Calculations on a (010)-oriented slab of Ir2 Pt1 (approx. thickness 12 Å, Rh instead of the outermost Ir) with TM yield a WF of 5.4 eV. With HSE12, we obtain for the (110) surface plane of Au2 La3 Si4 [C2/m, no. 12] (film 7.9 angstroms in thickness) (remark: doubtful: it includes the strain energy of another functional's geometry) a γ_surf of 1.1 J/m2. With PBEsol, we obtain for the (110) surface of VNiGa2 [P4/mmm] (3.8 Å film) a γ_surf of 1.6 J/m2. With r²SCAN+SOC, we obtain for a neutral Nb vacancy (site 2 of 2) in Ta10Nb3 [P-1] (26-atom cell, Ta-rich) (remark: doubtful: it includes the strain energy of another functional's geometry) a defect formation energy of 3.1 eV.